DFT results

V<sub>7</sub>Fe<sub>6</sub> (R-3m), (10-11) surface, 4.0 Å thick film / PBEsol+SOC (remark: doubtful) / specific surface energy: 3.35 J m-2
B8 barium monoxide, (11-20) surface, 3.7 Å thick film / SCAN+rVV10 (remark: doubtful: it includes the strain energy of another functional's geometry) / specific surface energy: 0.51 J m-2
MoFe<sub>4</sub> (I4/m), (101) surface, 7.9 Å thick film / r²SCAN (remark: doubtful) / specific surface energy: 2.84 J m-2
Pt<sub>8</sub>Ge (I4/mmm), (100) surface, 16.5 Å thick film / HSE (remark: doubtful: it includes the strain energy of another functional's geometry) / specific surface energy: 1.71 J m-2
Ti<sub>2</sub>NbVO<sub>8</sub> (Imm2), (010) surface, 9.8 Å thick film / MS-B86bl (remark: doubtful: it includes the strain energy of another functional's geometry) / specific surface energy: 0.39 J m-2
ordered Ba<sub>2.5</sub>Ca<sub>0.5</sub>Mg<sub>2</sub> (P4/mmm), (101) surface, 12.7 Å thick film / AM05 (remark: doubtful: it includes the strain energy of another functional's geometry) / specific surface energy: 0.74 J m-2
alpha-UB<sub>2</sub>C, (001) surface, 8.1 Å thick film / GGA-PBEsol / specific surface energy: 3.44 J m-2
Zn<sub>6</sub>S<sub>5</sub>Te (C2), (100) surface, 17.4 Å thick film / r²SCAN / specific surface energy: 0.53 J m-2